Relaxed structures from a DFT study of a Si vacancy near the interface of SiO2 on the polar faces of 4H-SiC (model 3)

They can include metastable forms and reference structures, such as a clean host or a free molecule. Learned potentials proposed many of the starting structures, and made any amorphous part.

A periodic cell (C182H16O124Si237, charge -2, net moment 2 μB), relaxed in HSE06:
559
Lattice="10.6704 11.089 0 -11.524 11.089 0 -0.2774 0.1456 26.3739" pbc="T T T"
C 4.112 4.493 0.619
C 3.269 7.482 0.596
C 3.688 15.585 0.612
C 2.841 18.576 0.595
C -0.972 3.012 0.743
C -5.594 9.648 0.688
C 5.504 9.643 0.69
C -3.496 11.88 0.682
C 7.6 11.876 0.685
C -6.5 12.616 0.715
C 4.597 12.615 0.711
C -1.401 14.103 0.744
C -4.397 14.853 0.692
C 6.704 14.854 0.685
C 0.032 0.053 0.76
C 1.952 2.183 0.762
C 1.147 5.22 0.757
C -1.806 5.968 0.802
C -4.79 6.711 0.768
C 6.306 6.707 0.775
C 0.328 8.173 0.803
C -2.589 8.98 0.824
C 8.508 8.979 0.826
C -8.691 10.412 0.839
C 2.406 10.412 0.84
C -0.396 11.145 0.759
C 1.524 13.273 0.757
C 0.721 16.31 0.755
C -2.234 17.056 0.803
C -0.099 19.261 0.802
Si 3.28 13.84 1.249
Si -2.252 4.243 1.335
Si 2.858 5.738 1.281
Si -6.091 7.944 1.312
Si 5.007 7.938 1.317
Si -6.917 10.887 1.297
Si 4.181 10.884 1.294
Si -1.76 12.358 1.299
Si 9.34 12.353 1.292
Si -4.793 13.117 1.333
Si 6.304 13.116 1.323
Si -7.815 13.838 1.259
Si -2.682 15.332 1.345
Si -5.682 16.069 1.326
Si 5.416 16.073 1.314
Si 2.431 16.831 1.277
Si 0.722 3.497 1.355
Si -0.11 6.457 1.383
Si -3.073 7.206 1.361
Si 2.024 8.659 1.385
Si -0.873 9.447 1.423
Si -3.925 10.184 1.379
Si 7.171 10.18 1.382
Si 0.293 14.587 1.354
Si -0.539 17.545 1.383
Si -3.501 18.291 1.366
Si 1.596 19.75 1.386
Si -1.299 20.533 1.423
Si -9.902 11.633 1.635
Si 1.193 11.635 1.634
C 0.743 3.498 3.24
C -2.247 4.236 3.223
C 2.879 5.73 3.183
C -3.085 7.215 3.238
C -6.093 7.941 3.201
C 5.004 7.941 3.205
C -3.933 10.161 3.241
C 7.162 10.161 3.248
C -6.936 10.886 3.2
C 4.164 10.887 3.203
C -1.802 12.367 3.213
C 9.298 12.364 3.208
C -4.8 13.109 3.21
C 6.296 13.11 3.205
C -7.806 13.849 3.176
C 3.291 13.851 3.17
C 0.315 14.587 3.237
C -2.675 15.324 3.227
C -5.67 16.066 3.207
C 5.427 16.069 3.198
C 2.453 16.82 3.181
C -3.512 18.303 3.242
C -0.102 6.459 3.26
C 2.036 8.666 3.266
C -0.925 9.427 3.292
C -0.53 17.548 3.258
C 1.608 19.754 3.266
C -1.351 20.514 3.293
C -9.914 11.631 3.421
C 1.182 11.633 3.419
Si 2.457 4 3.841
Si -3.526 5.475 3.844
Si 4.58 6.213 3.843
Si 8.009 13.597 3.844
Si -6.087 14.34 3.845
Si 5.004 14.345 3.825
Si 2.024 15.091 3.838
Si 4.151 17.306 3.837
Si 0.308 1.792 3.917
Si -0.536 4.736 3.87
Si 1.608 6.943 3.88
Si -1.376 7.698 3.889
Si -4.379 8.435 3.857
Si 6.719 8.428 3.861
Si -7.359 9.17 3.87
Si 3.739 9.167 3.87
Si -2.225 10.656 3.887
Si 8.876 10.65 3.883
Si -5.227 11.385 3.863
Si 5.869 11.385 3.854
Si -8.181 12.136 3.899
Si 2.912 12.138 3.894
Si -0.124 12.884 3.921
Si -3.095 13.602 3.874
Si -0.966 15.824 3.881
Si -3.95 16.559 3.863
Si 1.177 18.032 3.88
Si -1.802 18.782 3.893
Si 0.763 9.886 3.955
Si 0.337 20.973 3.956
C 2.459 4 5.736
C -3.522 5.473 5.734
C 4.582 6.218 5.726
C -4.379 8.425 5.742
C 6.719 8.428 5.746
C -5.228 11.378 5.73
C 5.871 11.383 5.743
C 8.008 13.6 5.737
C -6.084 14.34 5.73
C 5.013 14.344 5.72
C 2.033 15.089 5.734
C -3.948 16.564 5.745
C 4.157 17.304 5.728
C 0.318 1.787 5.79
C -0.528 4.739 5.758
C 1.608 6.951 5.766
C -1.381 7.696 5.772
C -7.362 9.171 5.756
C 3.737 9.174 5.759
C 0.758 9.901 5.822
C -2.233 10.649 5.769
C 8.867 10.647 5.769
C -8.197 12.133 5.776
C 2.9 12.135 5.774
C -0.111 12.878 5.791
C -3.097 13.605 5.757
C -0.958 15.828 5.753
C 1.182 18.04 5.764
C -1.807 18.784 5.775
C 0.332 20.989 5.822
Si 5.435 16.073 6.349
Si 0.759 3.514 6.389
Si -2.235 4.242 6.358
Si 2.89 5.719 6.382
Si -0.098 6.467 6.391
Si -3.094 7.201 6.369
Si -6.086 7.937 6.372
Si 5.013 7.931 6.378
Si 2.039 8.669 6.413
Si -0.961 9.42 6.417
Si 7.154 10.145 6.375
Si -3.95 10.155 6.381
Si -6.919 10.893 6.394
Si 4.168 10.894 6.386
Si -9.91 11.64 6.41
Si 1.176 11.646 6.409
Si -1.826 12.385 6.4
Si 9.286 12.371 6.387
Si -4.804 13.115 6.436
Si 6.294 13.11 6.351
Si -7.776 13.862 6.38
Si 3.31 13.864 6.371
Si 0.319 14.608 6.398
Si -2.679 15.329 6.444
Si -5.647 16.057 6.367
Si 2.456 16.809 6.377
Si -0.527 17.545 6.402
Si -3.518 18.281 6.38
Si 1.614 19.755 6.415
Si -1.382 20.499 6.419
C -2.225 4.244 8.236
C -3.082 7.192 8.248
C -4.854 12.987 8.227
C 6.296 13.107 8.23
C -7.799 13.852 8.25
C 3.314 13.86 8.249
C -2.547 15.392 8.247
C 5.436 16.072 8.233
C -5.795 16.203 8.194
C 0.758 3.512 8.274
C 2.868 5.723 8.267
C -0.095 6.476 8.277
C -6.089 7.929 8.257
C 5.01 7.949 8.262
C 2.037 8.674 8.299
C -0.951 9.419 8.302
C -3.93 10.116 8.259
C 7.158 10.144 8.258
C -6.964 10.869 8.267
C 4.161 10.897 8.264
C -9.924 11.641 8.299
C 1.178 11.642 8.298
C -1.814 12.373 8.261
C 9.289 12.369 8.258
C 0.351 14.594 8.278
C 2.457 16.813 8.264
C -0.501 17.59 8.283
C -3.502 18.302 8.252
C 1.606 19.762 8.299
C -1.378 20.513 8.304
Si -3.941 3.753 8.829
Si -3.554 11.901 8.839
Si -6.489 12.62 8.849
Si 2.047 2.279 8.914
Si -0.949 3.001 8.87
Si 4.152 4.47 8.889
Si 1.176 5.239 8.909
Si -1.799 5.977 8.875
Si -4.79 6.713 8.86
Si 3.312 7.433 8.917
Si 0.328 8.199 8.941
Si -2.657 8.912 8.912
Si -5.652 9.664 8.871
Si 5.444 9.663 8.881
Si -8.641 10.394 8.912
Si 2.455 10.403 8.913
Si 10.564 11.146 8.928
Si -0.549 11.16 8.923
Si 7.583 11.87 8.858
Si 4.577 12.628 8.867
Si 1.614 13.375 8.913
Si -1.415 14.123 8.862
Si 3.723 15.578 8.881
Si 0.745 16.327 8.903
Si -2.221 17.042 8.868
Si -5.196 17.803 8.869
Si 2.878 18.528 8.916
Si -0.092 19.285 8.941
Si -3.077 20 8.916
C -0.949 2.993 10.748
C -3.935 3.756 10.691
C -4.779 6.716 10.737
C -3.515 11.847 10.718
C 7.577 11.861 10.728
C -6.543 12.615 10.741
C 4.569 12.626 10.75
C -1.363 14.079 10.746
C -5.202 17.821 10.739
C -0.115 0.069 10.838
C 4.136 4.488 10.775
C 1.173 5.244 10.807
C -1.778 5.983 10.758
C 3.3 7.434 10.828
C -2.639 8.9 10.826
C -5.655 9.649 10.76
C 5.443 9.657 10.765
C -8.646 10.405 10.808
C 2.457 10.407 10.807
C -0.539 11.155 10.834
C -9.482 13.378 10.822
C 1.624 13.378 10.823
C -4.355 14.856 10.793
C 3.719 15.58 10.774
C 0.751 16.334 10.806
C -2.192 17.092 10.758
C 2.872 18.523 10.827
C -3.066 20 10.829
C 0.338 8.211 10.86
C -0.086 19.306 10.863
Si -4.801 13.119 11.197
Si -2.641 15.344 11.247
Si -2.215 4.248 11.297
Si -5.224 4.989 11.291
Si 6.295 13.112 11.269
Si -5.645 16.078 11.254
Si 0.741 3.517 11.4
Si -3.073 7.161 11.422
Si -6.074 7.925 11.375
Si 5.028 7.921 11.377
Si -3.94 10.146 11.364
Si 7.157 10.139 11.375
Si -6.926 10.898 11.372
Si 4.172 10.894 11.382
Si -9.916 11.65 11.428
Si 1.177 11.652 11.426
Si -1.863 12.389 11.401
Si 9.24 12.383 11.417
Si -7.756 13.863 11.449
Si 0.308 14.606 11.395
Si -0.514 17.573 11.45
Si -3.493 18.246 11.42
Si 2.874 5.7 11.462
Si -0.086 6.481 11.452
Si -9.047 8.701 11.484
Si 2.052 8.698 11.482
Si -0.949 9.443 11.5
Si 3.333 13.871 11.458
Si 2.442 16.794 11.463
Si -1.373 20.529 11.505
C -4.807 13.09 13.039
C -2.187 4.261 13.12
C -5.24 4.994 13.106
C 6.29 13.092 13.079
C -2.604 15.355 13.098
C -5.671 16.089 13.088
C -3.954 10.113 13.244
C 0.71 3.526 13.282
C -3.069 7.11 13.349
C -6.066 7.886 13.251
C 5.029 7.889 13.253
C 7.142 10.116 13.252
C -6.904 10.887 13.262
C 4.192 10.89 13.268
C -9.916 11.686 13.314
C 1.181 11.686 13.312
C -1.913 12.398 13.334
C 9.184 12.398 13.345
C 0.288 14.616 13.281
C -3.494 18.202 13.348
C 2.864 5.684 13.426
C -0.061 6.496 13.373
C -9.012 8.729 13.424
C 2.083 8.73 13.422
C -7.727 13.877 13.435
C 3.372 13.878 13.441
C 2.44 16.773 13.427
C -0.483 17.587 13.374
C -0.941 9.468 13.465
C -1.367 20.557 13.469
Si -5.194 11.438 13.736
Si 0.241 1.803 13.826
Si -2.814 2.663 13.84
Si 4.638 6.142 13.838
Si -4.353 8.361 13.819
Si 6.745 8.353 13.822
Si 5.9 11.428 13.758
Si -0.192 12.896 13.82
Si -3.244 13.756 13.805
Si -5.866 14.395 13.839
Si -3.984 16.354 13.836
Si 4.207 17.236 13.844
Si -0.58 4.77 13.873
Si -3.56 5.272 13.858
Si -7.236 9.17 13.945
Si 3.859 9.166 13.948
Si -8.157 12.121 13.9
Si 2.933 12.121 13.904
Si 5.223 14.397 13.868
Si -1.011 15.858 13.865
Si 2.395 3.919 14.021
Si 1.652 7.003 14.022
Si -1.383 7.693 13.996
Si -2.32 10.674 13.973
Si 8.78 10.667 13.982
Si 1.962 15.011 14.024
Si 1.223 18.093 14.023
Si -1.809 18.777 13.997
Si -10.288 10.001 14.054
Si 0.806 10.003 14.051
C -3.933 3.738 15.082
C -4.36 14.821 15.058
O 0.091 1.877 15.44
O -4.382 8.254 15.447
O -5.07 11.656 15.358
O 6.029 11.653 15.376
O -0.332 12.963 15.436
O -0.88 4.846 15.509
O -6.24 5.942 15.459
O 4.851 5.945 15.457
H -1.403 7.66 15.479
O 6.714 8.259 15.45
O -8.101 11.94 15.527
O 2.995 11.94 15.53
O -1.299 15.939 15.508
H -1.827 18.752 15.481
O -6.862 9.141 15.581
O 4.233 9.144 15.584
O -2.636 10.687 15.613
O 8.462 10.683 15.62
O 2.05 3.645 15.659
O 1.764 7.201 15.666
O -10.084 10.255 15.704
O 1.013 10.254 15.702
O 1.627 14.733 15.662
O 1.34 18.289 15.668
H -4.355 14.808 16.142
H -3.93 3.733 16.167
Si -3.987 11.11 16.417
Si 7.114 11.099 16.433
Si 1.017 2.658 16.497
Si -5.536 8.747 16.464
Si 5.558 8.743 16.468
Si 0.587 13.747 16.495
Si -9.127 11.269 16.575
Si 1.965 11.269 16.576
Si 4.717 6.049 17.047
Si 4.292 17.144 17.05
Si -0.573 4.893 17.09
Si -0.998 15.983 17.087
Si 1.868 6.765 17.217
O -4.792 9.956 17.248
Si 1.441 17.855 17.218
O 6.304 9.948 17.259
O -9.819 12.548 17.319
O 1.275 12.548 17.32
O -3.621 12.287 17.446
O 0.009 3.438 17.496
O 0.599 5.876 17.507
O 3.185 5.891 17.481
O -5.864 7.534 17.485
O 5.228 7.53 17.485
O 7.489 12.276 17.459
O -0.418 14.527 17.495
O 0.177 16.962 17.513
O 2.761 16.984 17.483
O -8.38 10.549 17.803
O 2.71 10.547 17.805
O -6.017 15.947 17.781
O 5.081 15.95 17.781
O -1.759 5.499 18.022
O -2.181 16.588 18.025
O 1.83 7.857 18.413
O 1.406 18.948 18.413
Si -3.919 12.746 18.939
Si 7.181 12.748 18.946
O -4.479 14.26 18.996
O 6.611 14.258 18.986
Si -5.786 15.192 19.185
Si 5.305 15.189 19.182
Si -1.461 6.276 19.439
O -0.576 7.651 19.432
Si -8.508 10.541 19.413
Si 2.582 10.541 19.414
Si -1.888 17.37 19.439
O -1.001 18.744 19.43
O -7.042 14.27 19.627
O 4.049 14.265 19.619
Si 0.924 8.221 19.716
O -4.996 11.772 19.672
O 6.108 11.771 19.679
Si 0.499 19.314 19.714
O -9.926 9.835 19.834
O 1.165 9.832 19.835
O -2.526 12.663 19.763
O 8.57 12.689 19.778
O -7.256 9.625 19.909
O 3.835 9.63 19.913
O -2.912 6.693 19.997
O -3.34 17.797 19.985
O -8.449 12.035 20.056
O 2.637 12.036 20.056
O -5.095 5.215 20.316
O -5.516 16.312 20.314
O -0.683 5.183 20.363
O -1.119 16.284 20.378
O -5.214 7.865 20.513
O 5.88 7.875 20.5
Si 3.423 13.277 20.749
Si -4.314 6.55 20.775
Si -7.668 13.276 20.753
Si -4.739 17.653 20.765
Si -6.313 8.938 21.028
Si 4.781 8.941 21.027
O 1.376 7.63 21.167
O 0.948 18.724 21.166
Si -5.239 11.694 21.282
Si 5.854 11.695 21.288
Si -2.458 12.747 21.368
Si 8.627 12.775 21.384
O -5.503 10.163 21.731
O 5.589 10.165 21.735
O -6.491 12.633 21.662
O 4.599 12.633 21.658
O -8.589 14.147 21.747
O 2.507 14.155 21.742
O -1.664 3.18 21.814
Si -0.734 4.492 21.819
O -2.059 14.235 21.793
Si -1.163 15.567 21.822
O -7.276 8.143 22.039
O 3.823 8.136 22.036
O -1.41 11.704 22.001
O 9.687 11.743 22.015
O -3.916 12.329 21.96
O 7.173 12.338 21.97
O 2.8 5.704 22.094
O 2.375 16.802 22.096
O -3.977 6.359 22.35
Si 2.482 7.281 22.299
O -4.399 17.477 22.341
Si 2.053 18.379 22.301
O 0.706 4.143 22.428
O 0.283 15.242 22.433
Si 2.306 4.257 22.623
Si 1.882 15.354 22.622
O -1.448 5.545 22.791
O -1.904 16.579 22.814
O -2.322 9.605 23.28
O 8.749 9.645 23.283
Si -2.846 5.974 23.428
Si -3.285 17.081 23.431
Si -1.596 11.042 23.458
Si 9.495 11.07 23.466
O 2.036 7.598 23.859
O 1.603 18.701 23.858
O -0.128 11.048 24.128
O -11.231 11.053 24.131
O 2.703 4.187 24.204
O 2.291 15.279 24.2
O -2.461 7.254 24.311
O -2.841 18.37 24.276
Si -3.032 8.73 24.441
Si -3.453 19.826 24.438
O -3.329 4.879 24.481
O -4.639 8.649 24.531
O 6.467 8.613 24.543
O -2.517 11.89 24.462
O 8.586 11.929 24.475
O -3.826 16.043 24.51
O -6.269 15.174 24.635
O 4.852 15.234 24.62
O -7.128 9.111 24.697
O 3.978 9.091 24.697
O -5.157 11.126 24.69
O 5.963 11.088 24.684
O -4.343 13.538 24.675
O 6.679 13.504 24.683
O 4.075 6.385 24.77
O 3.641 17.495 24.768
Si 3.907 4.805 25.129
Si -7.927 7.737 25.064
Si 3.178 7.718 25.065
Si 3.487 15.915 25.122
Si -5.713 9.689 25.213
Si 5.394 9.661 25.216
Si -3.937 12.089 25.21
Si 7.154 12.077 25.213
Si -4.781 14.966 25.221
Si 6.324 14.96 25.21
Si -10.707 11.489 25.587
Si 0.39 11.488 25.585
O 1.363 1.968 25.734
O 0.934 13.057 25.73
O -2.54 9.401 25.812
O 8.55 9.411 25.814
O -9.361 10.554 25.804
O 1.738 10.556 25.805
H -1.214 3.18 26.02
H 0.815 5.357 26.034
H -5.048 6.859 26.048
H -6.771 12.748 25.991
H 4.327 12.742 25.987
H -1.646 14.27 26.021
H 0.387 16.448 26.032
H -2.051 6.131 26.088
H 6.049 6.85 26.056
H 0.049 8.331 26.081
H -2.482 17.217 26.088
H -0.379 19.42 26.08
